First-principles data

Compound; Symmetry; Case; Functional; Remark; Result
Pb4CdS2Se3; #166; in the Pb4MgS2Se3 lattice; DFT-PBEsol; doubtful: the gap is so narrow that the bands may be inverted; direction-averaged hole mass mh (harmonic mean) 0.159 m_e
Au2AlBSe4; #82; in the Ag2AlBSe4 lattice; DFT (r2SCAN); -; direction-averaged hole mass mh (harmonic mean) 0.688 m_e
C16H8Br2P2O2; P21/c; -; DFT (LDA); doubtful: the cells may differ in a second way, such as a distortion that only some of them made, so their differences needn't come from the stated change; direction-averaged hole mass mh (harmonic mean) 0.680 m_e
CdZnSe2; P3m1; -; PBEsol+D3(BJ); -; direction-averaged hole mass mh (harmonic mean) 0.204 m_e
Pb2HfZrF12; #21; -; DFT (r2SCAN); -; direction-averaged hole mass mh (harmonic mean) 0.914 m_e
WMoS3Se; -; sheet, +2% uniaxial strain in its plane, at right angles to a shortest lattice vector; DFT (r2SCAN); -; "direction-averaged hole mass mh (harmonic mean) 2.314 m_e; E_strained − E_unstrained 4.752 meV/atom; in-plane uniaxial stress (+ tensile, − compressive) 2.512 N/m"
KSbF4; #5; -; mTASK; doubtful; direction-averaged hole mass mh (harmonic mean) 4.705 m_e
C3H9ClSi; #11; -; rVV10; doubtful; direction-averaged hole mass mh (harmonic mean) 1.885 m_e
Cd3WN4; I-42m; -; DFT-PBEsol; doubtful; direction-averaged hole mass mh (harmonic mean) 0.847 m_e
YGaI2Cl2; #2; (001)-plane biaxial strain: -1%; vdW-DF; -; direction-averaged hole mass mh (harmonic mean) 0.747 m_e
AgGaP2Se6; #163; (0001)-plane biaxial strain: -1%; r2SCAN+D3(BJ); doubtful; direction-averaged hole mass mh (harmonic mean) 0.918 m_e
GdAgOS; #129; in the GdAgOSe lattice; DFT-PBEsol; -; "direction-averaged hole mass mh (harmonic mean) 0.534 m_e; maximum local spin moment 6.853 Bohr magnetons"